First-principles data

When a Si atom (bonded to 4 O at 1.59 to 1.68 Å; 2.5 Å from the defect's centre; 3.0 Å into the amorphous SiO2 from the interface at the C face (000-1) of 4H-SiC) at an O vacancy (charge +2; 5.4 Å into the amorphous SiO2 from the interface at the C face (000-1) of 4H-SiC) in a stack of nitrided SiO2 on the polar faces of 4H-SiC is calculated with HSE06 ΔSCF (remark: atoms' shifts narrowly missed their lab check; one small model of the interface; not converged with the cell's size; the frozen core made Si's shifts 12% too large in test molecules), the change in the same atom's Si 2p binding energy on introducing the defect is 0.30 eV.